SiTe2 in No. 122 | PBEsol (remark: doubtful) | static dielectric constant κ 12.4
Fe2CoPdNi4 in Pmmm | optB88-vdW | magnetic moment 1.26 μB per atom
CsKCdSe2 in No. 115 | LDA | lowest zone-center optical phonon frequency (negative if imaginary) 58.26 cm⁻¹
GaAlAs2 in No. 8, -1.6% biaxial strain in the (100) plane | HSE06@PBE | theoretical band gap 1.72 eV
WMoO6, atomically thin sheet, -0.75% biaxial strain in its plane | HSE03 | theoretical E_g^dir 2.969 eV
TaNiAl2 in No. 139, at 4.5 GPa | r2SCAN | DOS within ~0.2 eV of E_F 0.728 states/eV per atom | average band velocity magnitude at E_F 2.915 10⁵ m/s
AlNbO4 in No. 14 | PBEsol | theoretical E_g^dir 2.231 eV
Li2VNbO6 in No. 146 | SevenNet-0 (machine-learned potential) | atomic volume 10.5 Å³/atom
CoNiSi in No. 194 | PBEsol | magnetic moment 0.07 μB per atom
Pb2TiSnO6 in No. 87 | r2SCAN+rVV10 (remark: doubtful: it includes the strain energy of another functional's geometry) | formation energy from the elements -2.20 eV per atom
TaW5Mo2 in Pm | optB86b-vdW (remark: doubtful: it includes the strain energy of another functional's geometry) | formation energy from the elements -0.04 eV per atom
TiW2 in No. 69 | PBE | v_t (polycrystal) 2.461 km/s | θ_D^el 324.9 K